{"compound": "bismuth vanadium tetraoxide", "space_group": "P2_1/c", "method": "r²SCAN", "E_form [eV per atom]": -2.06}
{"compound": "Ni2MoO5", "space_group": "I41/amd", "method": "r2SCAN+U", "E_form [eV per atom]": -1.48}
{"compound": "GaMo3O6", "space_group": "R-3", "method": "r²SCAN", "E_form [eV per atom]": -1.89}
{"compound": "LaBi3O6", "space_group": "P-1", "method": "r2SCAN+rVV10", "E_form [eV per atom]": -1.90}
{"compound": "Pd2SeS", "space_group": "Cccm", "method": "r2SCAN+rVV10", "E_form [eV per atom]": -0.42}
{"compound": "La2Te3", "space_group": "Pnma", "measured": "La2Te3 (I-43d): formation enthalpy -724 kJ/mol, or -1.5 eV/atom (298 K)", "method": "r2SCAN+rVV10", "E_form [eV per atom]": -1.89}
{"compound": "tetragonal spinel Cu2GeO4", "method": "r²SCAN", "E_form [eV per atom]": -1.18}
{"compound": "V3BO6", "space_group": "Pnma", "method": "r2SCAN+U", "E_form [eV per atom]": -2.58}